Compound & Space group & Theory & Near-Fermi-level density of states (DOS, window half-width ≈ 0.4 eV) [states/eV per atom] \\
\hline
Hf3Zr & Pmm2 & DFT (PBE) & 0.916 \\